DFT results

compound & space group & case & method & remark & result \\
\hline
gallium(III) nitride & - & lithium–calcium complex (Li_i–Ca_Ga), charge 0, atom: Li with 3 N at 1.85 to 1.94 Å and 6 Ga at 2.26 to 2.44 Å, part of the defect & r2SCAN ΔSCF & such values missed their lab check, which had only other elements & Li 1s core-level binding energy shift relative to substitutional Li on the Ga site in charge state -2 3.06 eV; initial-state term of ΔEB(Li 1s) (reference: Li on the Ga site, defect charge -2) 3.56 eV; final-state screening term in ΔEB(Li 1s) relative to Li_Ga(q = -2) -0.50 eV \\
interstitial O in amorphous In-Ga-Zn oxide (In:Ga:Zn = 2:1:1) & - & at a site where it rests at charge 0 as a peroxide ion, with O bonded to Ga at 2.05 Å, In at 2.49 Å, In at 2.60 Å, and O bonded to In at 2.15 Å, In at 2.21 Å, Fermi level at the conduction band minimum, against ½O2 & HSE06 (relaxed in HSE06) & a learned potential made the glass; not checked against measurements, and a related check on crystals missed; one site in one model; a lower form of another sort isn't counted & energy of formation for charge state -1 0.72 eV \\
elementary step HCOOH* → COOH* + H* on PF3-covered Ir(111) with 2.9 preadsorbed PF3 per nm² & - & lateral cell area: 1.03 nm² & harmonic transition-state theory on rev-vdW-DF2 & this method missed its lab check on clean surfaces' barriers; any barrier to entering the layer is left out & log10(reaction probability per collision from the gas) at 300 °C, site blocking by the layer ignored -2.8 \\
SiH3N(CH3)2(ads) → N(CH3)2(ads) + SiH3(ads) on the Si-terminated (10-12) surface of TaSi2 at a CH3 precoverage of 7.9 nm⁻² & - & lateral cell area: 1.53 nm² & RPBE//rev-vdW-DF2 & the layer has a lower arrangement that the search missed; the saddle has no imaginary mode on a rigid slab; the surface itself rearranges; the layer rearranges into a higher form than its reference, and a lower one may exist & Ea,app (from the gas-phase reactant) 2.91 eV \\
the reaction MoBr* → Mo* + Br* on Si-terminated hexagonal MoSi2(10-11) & - & - & harmonic transition-state theory on r2SCAN+rVV10//rev-vdW-DF2 & the same calculation in rev-vdW-DF2 missed its lab check on barriers; no saddle, and the path may rise further & log10 k_fwd (s⁻¹) at 200 °C 3.2; log10 k_fwd (s⁻¹) at 300 °C 5.0; log10 k_fwd (s⁻¹) at 400 °C 6.2 \\
a 6-atom Pt cluster on bare TiC(100) & - & lowest form found, unreacted with the surface & RPBE & the same calculation in r2SCAN+rVV10 missed its lab check; a larger cell may hold a lower, longer shape & cluster binding energy per atom vs. separated adatoms on the surface (positive = bound) 0.55 eV; adatom detachment energy (one atom, final state an isolated adatom) 0.58 eV; per-atom energy with the bulk metal as zero 0.35 eV; binding energy per atom relative to free atoms (positive = bound) 4.48 eV; energy to split into supported clusters of 4 and 2 atoms 1.20 eV; energy to split into supported clusters of 3 and 3 atoms 1.06 eV \\
interstitial hydrogen near the HfO2/Ge(001) heterointerface & - & 1.2 Å into the Ge from interface 2, the lower (001) face of Ge against HfO2, bonded to 1 O at charge +1, bonded to 1 O at charge -1 & r2SCAN & one site in one model; a metastable level in HSE06; includes a wider rearrangement of the stack; the H stays a proton, with its electrons on the stack's own atoms; its depth differs with its charge; the same calculation in HSE06 missed its lab check & (0/-1) charge transition level above the Ge VBM 0.17 eV \\
Os & P63/mmc & dissolved Cr & r2SCAN & this method missed its lab check on differences between solutes & equilibrium vacancy-mechanism diffusion activation energy Q, measured from its lowest-energy site 6.30 eV \\
bare tetragonal SrTiO3(001), SrO-ended & - & ordered monolayer of the phosphonic acid C18H39O3P (R-PO(OH)2 → RPO3H* + H*, R = octadecyl, H* on a surface anion), 3.3 molecules per nm², 1 per cell & rev-vdW-DF2 & this kind of calculation missed its lab check; such changes were mostly too negative; protons moved, so the layer isn't quite the equation's product; includes a rearrangement of the surface & ΔWF upon coating (vacuum-level offset, band bending not included) 1.54 eV \\
P-substituted ZnTe (F-43m, 1.56% P occupancy on the Te site, 2.8×10²⁰ cm⁻³) & - & regular array of uncharged dopant atoms, r2SCAN+rVV10-optimized cell of the undoped host, spin-orbit effects omitted & TASK on r2SCAN geometries & not checked against measurements & Fermi level position below the valence band maximum 0.102 eV; EC − EF 2.704 eV \\
initially clean GaAs(110) after adsorption of 8.9 H atoms per nm² & - & removal of one surface atom as GaH(g), A = 1.35 nm² per surface cell & HSE06//r2SCAN+rVV10 & not checked against measurements; an upper bound & energy cost of removal at the easiest site found, with any ligands abstracted from the surface 4.16 eV \\
V_O near the a-SiO2/1L-MoS2 interface & - & 3.2 Å into the amorphous SiO2 from interface 1, total charge 0, reaction: Si-Si + H2O → Si-OH + H-Si & HSE06+D3(BJ) & one path at one site in one model; an end point may not be fully relaxed; may include a change elsewhere in the stack; not checked against measurements & ETS relative to neutral site + H2O(g) 0.58 eV; formation energy of the final state from the neutral site and gas-phase H2O -1.85 eV \\